Calculated properties

1. CrPCl, freestanding sheet, bilayer, 180° twist, P on top of P: HSE06 theoretical band-gap energy 0.81 eV
2. Sn<sub>2</sub>PbCaF<sub>4</sub>I<sub>4</sub> (space group No. 99), m/n superlattice, m = 2, n = 2: SCAN theoretical band-gap energy 1.61 eV
3. HfZrTiSnO8 (space group P2), 1 + 1 superlattice: HSEsol theoretical band-gap energy 4.89 eV
4. PdPtGeSi (space group Pm), 1 + 1 superlattice: SCAN theoretical band-gap energy 0.00 eV